DFT results

[DFT-r2SCAN] CuDyEuS3 (space group Pnma), Eu-151 Mossbauer data: Eu Mössbauer isomer shift with respect to EuF3 = -12.6 mm/s, eQV_zz(Eu) = -4.36 mm/s, main component Vzz of the EFG tensor at Eu = -3.47 ×10²¹ V/m², ηQ(Eu) = 0.72
[DFT-r2SCAN] hcp Eu, Eu-151 Mossbauer data: Eu Mössbauer isomer shift with respect to EuF3 = -6.0 mm/s, eQV_zz(Eu) = 2.36 mm/s, main component Vzz of the EFG tensor at Eu = 1.88 ×10²¹ V/m², ηQ(Eu) = 0.02
[r2SCAN+rVV10] SrEuGeSe4 (space group Ama2), 151Eu Mössbauer spectrum: Eu Mössbauer isomer shift with respect to EuF3 = -12.7 mm/s, eQV_zz(Eu) = -17.56 mm/s, main component Vzz of the EFG tensor at Eu = -14.0 ×10²¹ V/m², ηQ(Eu) = 0.16
[DFT-r2SCAN] Bi2EuO4Cl (space group P4/mmm), Eu-151 Mossbauer data: Eu Mössbauer isomer shift with respect to EuF3 = 1.5 mm/s
[DFT-r2SCAN] EuAsO2Br (space group P2_1/m), Eu-151 Mossbauer data: Eu Mössbauer isomer shift with respect to EuF3 = -13.1 mm/s, eQV_zz(Eu) = 11.50 mm/s, main component Vzz of the EFG tensor at Eu = 9.15 ×10²¹ V/m², ηQ(Eu) = 0.75
[DFT-r2SCAN] Be3EuO4 (space group P-62c), Eu-151 Mossbauer data: Eu Mössbauer isomer shift with respect to EuF3 = -13.0 mm/s, eQV_zz(Eu) = -11.88 mm/s, main component Vzz of the EFG tensor at Eu = -9.45 ×10²¹ V/m², ηQ(Eu) = 0.00
[DFT-r2SCAN] EuLi2GeSeS3 (space group Cm), Eu-151 Mossbauer data: Eu Mössbauer isomer shift with respect to EuF3 = -13.4 mm/s, eQV_zz(Eu) = -2.73 mm/s, main component Vzz of the EFG tensor at Eu = -2.17 ×10²¹ V/m², ηQ(Eu) = 0.54
[DFT-r2SCAN] EuAg2SnS4 (space group I222), 151Eu Mössbauer spectrum: Eu Mössbauer isomer shift with respect to EuF3 = -14.3 mm/s, eQV_zz(Eu) = -6.90 mm/s, main component Vzz of the EFG tensor at Eu = -5.49 ×10²¹ V/m², ηQ(Eu) = 0.09